ordered LuSc$_{0.5}$In$_{0.5}$N$_{2}$ (R3m, #160) | PET-MAD-S 1.6+D3(BJ) (machine-learned potential) | bulk elastic modulus: 187 GPa
HfNi$_{2}$Si$_{2}$ (I4/mmm, #139), (001) in-plane biaxial strain of -0.8% | GGA-PBE | density of electronic states g(E) within roughly 0.2 eV on either side of the Fermi level: 0.544 states/eV per atom | energy relative to the unstrained structure: 1.313 meV atom⁻¹ | mean in-plane normal stress in the tension-positive convention: -1.793 GPa
Zn4GeSi3N8 (P-4) | PET-OMAD-S (machine-learned potential) | cell volume per atom: 10.5 Å3/atom
ordered Zn$_{3}$P$_{1.5}$As$_{0.5}$ (R$\bar{3}$m, #166) | DFT-LDA | density of electronic states g(E) within roughly 0.2 eV on either side of the Fermi level: 0.181 states/eV per atom
CsMgFeF$_{6}$ (Imma, #74) | PBE+U | cell volume per atom: 16.1 Å3/atom
InAl$_{2}$N$_{3}$ (Cm, #8), (010) in-plane biaxial strain of +1% | PBE0@PBE | theoretical band gap: 3.31 eV
MnSiCO (Cm), +1.5% biaxial strain in the (001) plane, other dimensions held | revTPSS | directionally averaged hole effective mass (harmonic mean): 1.157 m0 | maximum local spin moment: 4.194 Bohr magnetons
Y$_{2}$MnFePb$_{2}$ (P$\bar{4}$m2, #115) | GGA-PBEsol | formation energy: -0.12 eV per atom